DFT results

| Crystal | Space group | Case | Method | Calculated Eg [eV] |
|---|---|---|---|---|
| GaAlB2N4 | R3m, No. 160 | -0.5% biaxial strain in the (0001) plane | HSE06 | 3.95 |